Compound & Symmetry & System & Theory & Energy of cleavage [J/m2] \\
\hline
Ga3TeSeS & Cm & two-dimensional crystal, N = 2 layers & PET-OMAD-S+D3(BJ) (machine-learned potential) & 0.46 \\